SevenNet-0 (machine-learned potential) gives ZrHfSn2O6 [R3m] a modulus of rigidity (Hill average) of 38.19 GPa, a Young's modulus (Voigt–Reuss–Hill average) of 101.0 GPa, a stiffness matrix element C11 of 185.1 GPa, a stiffness matrix element C12 of 94.08 GPa, a stiffness matrix element C13 of 51.66 GPa and a stiffness matrix element C33 of 121.1 GPa.
PET-OMat-S (machine-learned potential) gives MoTi3Si4 [Pmmm] (-0.75% isotropic strain within the (010) plane) a lowest q = 0 optical phonon frequency ν_opt (minus sign if imaginary) of -50.02 cm⁻¹.
MACE-MPA-0 (machine-learned potential) gives 51R-SiC [R3m] (+1% biaxial strain in the (0001) plane) a strain energy of 3.740 meV/atom and a mean biaxial stress (tension positive) of 5.591 GPa.
rSCAN predicts that a sheet of HfPtSe2Te2 (+1.5% biaxial strain in its plane) (remark: doubtful) has an electron affinity of 4.8 eV.
rev-vdW-DF2 predicts that Pb3SnSe3Te [Pm] has an average volume per atom of 30 Å³ per atom.
PET-OMat-S (machine-learned potential) gives a sheet of BiSbSe2Te (biaxial in-plane strain ε = +2%) a lowest q = 0 optical phonon frequency ν_opt (minus sign if imaginary) of 41.58 cm⁻¹.
PBE gives YAl2 [Fd-3m] (-1% biaxial strain in the (001) plane) an average volume per atom of 20 Å³ per atom.
LDA gives CO2 [P42/mnm] (at 4 GPa) a calculated minimum direct band gap of 1.279 eV.
MACE-MPA-0 (machine-learned potential) predicts that MoZrN2 [P-6m2] has a formation energy from the elements of -0.8 eV/atom.
rev-vdW-DF2 predicts that NbTi3 [Amm2] (remark: doubtful: it relaxed to a cell whose proportions differ from the given one's by over 8%) has an average volume per atom of 17 Å³ per atom.
PBE predicts that NiPtSi2 [Pmn21] has a maximum first-shell bond length around platinum of 2.836 Å.
HSE06@PBE predicts that PtSr4O6 [R-3c] has a calculated minimum direct band gap of 3.956 eV.
GW (G0W0@PBE) gives LiKHI [P4mm] (+1.5% isotropic strain within the (100) plane) a calculated minimum direct band gap of 5.696 eV.
PET-MAD-S 1.6 (machine-learned potential) gives a sheet of ReWS4 a formation energy from the elements of -0.7 eV/atom.
PBE gives a sheet of Mo2W2S7Se (remark: doubtful) an E_vac − E_VBM of 5.6 eV.
PET-OMAD-S (machine-learned potential) predicts that ZnCa2As2 [I4/mmm] has a formation energy from the elements of -0.8 eV/atom.